Computed values

We ran HSE06 on Rh4SSc4Te3 in P-43m, No. 215 (remark: doubtful: it includes the strain energy of another functional's geometry) and found that its formation energy referenced to the F-43m phases of ScRhTe and ScRhS is 35.12 meV per atom.